DFT results

At the r²SCAN+rVV10 level, orthorhombic K2Ag2GeSe4 (space group Fddd, no. 70) shows a volume per atom of 27 Å³/atom. According to r²SCAN+U+rVV10, monoclinic Rb3Tl3CuCl8 (space group C2/m, no. 12) has a volume per atom of 34 Å³/atom.